Simulation summary

crystal & system & theory & remark & band-center energy of the second-lowest Ta d level in the majority-spin conduction band, referenced to the VBM [eV] & E − E$_V$ at the bottom of the second-lowest majority-spin Ta d conduction-band level [eV] & second-lowest majority-spin Ta d CB-level top, E − E$_{VBM}$ [eV] & filling of the second-lowest majority-spin Ta d level in the conduction band [%] & on-site Ta contribution to the second-lowest majority-channel Ta d state in the conduction band [%] \\
\hline
β-Ga$_2$O$_3$:Ta (C2/m) with [Ta] = 3.2×10²¹ cm⁻³ (8.33% of the Ga sites) & neutral dopant in a periodic supercell, site coordinated by 6 O, undoped r2SCAN lattice parameters, C$_s$ site symmetry, without SOC & r²SCAN & not checked against measurements; dopant states pin the Fermi level, so the carrier count is an estimate & 4.86 & 4.46 & 5.14 & 17 & 70 \\